Task: estimate the PET-OMat-S (machine-learned potential) result for Se substituting for Te (site 2 of 2) in La4GeTe3 (Cmmm) (1 in 12).
Answer: substitutional energy -0.78 eV

Task: estimate the HSE result for Fe substituting for W in ZrNbW4 (F-43m) (1 in 16).
Answer: substitutional energy 2.04 eV

Task: estimate the PET-OMat-S (machine-learned potential) result for bismuth on the germanium site ($\mathrm{Bi_{Ge}}$) in Ge1 Si2 Sn1 (#164) (site fraction 1/8).
Answer: substitutional energy 1.02 eV

Q: What does HSE give for La substituting for Hf in Hf2TiGeO8 (P2/m) (1 in 4) (remark: doubtful: it includes the strain energy of another functional's geometry)?
A: The substitutional energy is 3.58 eV.

Task: estimate the GGA-PBEsol result for germanium on the silicon site ($\mathrm{Ge_{Si}}$) (6-fold site) in Co1 Si4 Ti1 (#166) (site fraction 1/16).
Answer: substitutional energy 0.63 eV

Task: estimate the mBEEF result for sodium on the zirconium site ($\mathrm{Na_{Zr}}$) in Hf1 Zn2 Zr1 (#123) (site fraction 1/8) (remark: doubtful: it includes the strain energy of another functional's geometry).
Answer: substitutional energy 1.69 eV

Task: estimate the r²SCAN result for zirconium on the hafnium site ($\mathrm{Zr_{Hf}}$) (site 2 of 2) in As1 Hf1 (#160) (site fraction 1/14).
Answer: substitutional energy -0.45 eV

Q: What does r2SCAN+D3(BJ) give for phosphorus on the tellurium site ($\mathrm{P_{Te}}$) (site 4 of 4) in Ge1 Te4 Ti1 (#36) (site fraction 1/24)?
A: The substitutional energy is 0.65 eV.

Task: estimate the GGA-PBEsol result for beryllium on the silicon site ($\mathrm{Be_{Si}}$) in stishovite (SiO$_{2}$) (#136) (site fraction 1/16).
Answer: substitutional energy 5.16 eV

Task: estimate the MACE-MPA-0 (machine-learned potential) result for Pd substituting for Ni in NiZnAs (F-43m) (1 in 8).
Answer: substitutional energy -0.21 eV

Q: What does HSE06+D3(BJ) give for bromine on the chlorine site ($\mathrm{Br_{Cl}}$) in Cl1 H2 I3 Y2 (#156) (site fraction 1/4)?
A: The substitutional energy is 0.28 eV.

Task: estimate the GGA-PBEsol result for sodium on the potassium site ($\mathrm{Na_{K}}$) in B1 K1 S2 (#167) (site fraction 1/6).
Answer: substitutional energy 0.46 eV

Q: What does SOGGA give for germanium on the arsenic site ($\mathrm{Ge_{As}}$) (next to 2 Al and 2 Ga) in Al1 As4 Ga3 (#115) (site fraction 1/16) (remark: doubtful)?
A: The substitutional energy is 1.33 eV.

Task: estimate the r2SCAN+rVV10 result for Ni substituting for Pt (11-fold site) in Pt2Ge (P31m) (1 in 18).
Answer: substitutional energy 0.32 eV

Task: estimate the PET-MAD-S 1.6 (machine-learned potential) result for Hg substituting for Au in AuAg3 (I4/mmm) (1 in 8).
Answer: substitutional energy 0.22 eV

Q: What does r²SCAN give for bismuth on the germanium site ($\mathrm{Bi_{Ge}}$) in Al1 Ge1 Ta4 (#97) (site fraction 1/4)?
A: The substitutional energy is 3.63 eV.